PBE predicts that Ta2Nb2AsBi3 [C2] ((001) in-plane biaxial strain of +1%) has a calculated bandgap of 0.00 eV.